First-principles data

crystal & symmetry & system & functional & remark & result \\
\hline
hcp aluminum & - & initial structure: hcp & DFT (PBE) & doubtful & average electron speed at the Fermi level 14.72 10⁵ m/s \\
ordered Ta$_{0.5}$Nb$_{0.5}$As$_{0.5}$P$_{0.5}$ & Imm2, No. 44 & [100] axis strained by +2%, remaining dimensions unchanged & DFT (PBE) & - & average electron speed at the Fermi level 3.140 10⁵ m/s; strain energy 5.991 meV atom⁻¹; σ$_{uniaxial}$ (tensile > 0) 5.909 GPa \\
AgInSSe & P3m1, No. 156 & - & DFT-LDA & - & average electron speed at the Fermi level 2.514 10⁵ m/s \\
AgAuCuBi & P3m1, No. 156 & cell parameters taken from AgAuCuSn & DFT-LDA & doubtful & average electron speed at the Fermi level 9.890 10⁵ m/s \\
ordered Zr$_{0.5}$Ti$_{0.5}$Si & P$\bar{6}$m2, No. 187 & - & DFT-LDA & doubtful & average electron speed at the Fermi level 3.905 10⁵ m/s \\
L12-ordered Au$_3$Cu & - & - & DFT (r2SCAN) & - & average electron speed at the Fermi level 8.969 10⁵ m/s \\
L12 Ni$_3$Pt & Pm$\bar{3}$m, No. 221 & - & DFT (PBEsol) & doubtful & average electron speed at the Fermi level 2.358 10⁵ m/s \\
L12 Pt$_3$Zn & - & +2% [001] uniaxial strain & DFT (PBE) & doubtful & average electron speed at the Fermi level 4.074 10⁵ m/s \\